DFT results

We ran PBEsol on r2SCAN geometries on the halfway point of 1/6[11$\bar{2}$] slip on the (111) plane in random fcc Cu$_{0.5}$Pt$_{0.5}$ (no segregation) (remark: not checked against measurements) and found that its generalized stacking fault energy is 241 mJ/m².
When the halfway point of the 1/2[1$\bar{1}$1](110) slip path in a random bcc W$_{0.25}$Ta$_{0.75}$ alloy (no segregation) is calculated with RPBE on r2SCAN geometries (remark: not checked against measurements), the generalized stacking fault energy is 921 mJ/m².
We ran r²SCAN on the midpoint of the slip by 1/2[1-11] on (110) in a random bcc Mo0.917Ti0.083 alloy (without segregation) (remark: not checked against measurements) and found that its generalized stacking fault energy is 1611 mJ/m².
When the halfway point of 1/6[11$\bar{2}$] slip on the (111) plane in random fcc Ag$_{0.917}$Cu$_{0.083}$ (no segregation) is calculated with PBEsol on r2SCAN geometries (remark: not checked against measurements), the generalized stacking fault energy is 113 mJ/m².
We ran r²SCAN on the halfway point of the 1/2[1$\bar{1}$1](110) slip path in a random bcc Mo$_{0.75}$Ta$_{0.25}$ alloy (no segregation) (remark: not checked against measurements) and found that its generalized stacking fault energy is 1634 mJ/m².
When the midpoint of the slip by 1/6[11-2] on (111) in a random fcc Ag0.917Sn0.083 alloy (without segregation) is calculated with r²SCAN (remark: not checked against measurements), the generalized stacking fault energy is 83.8 mJ/m².